We ran r2SCAN+rVV10 on the reaction Sn-O + NH3 → Sn-NH2 + H-O of one molecule with one Sn-O bond in non-crystalline ZnSnO₃ (reaction product at a typical 2.03 Å bond, attacked Sn 6-fold coordinated by O, leaving O bound to 1 Zn and 2 Sn at 106° and 128° to the bond) (remark: a learned potential made the glass; other bonds change too) and found that its QTAIM charge of the attacked Sn center is 2.49 e, its Bader effective charge of the departing O atom is -1.33 e, its atoms-in-molecules (AIM) net charge of the molecule's nitrogen is -1.38 e and its net atomic charge of the transferred H from Bader analysis is 0.64 e.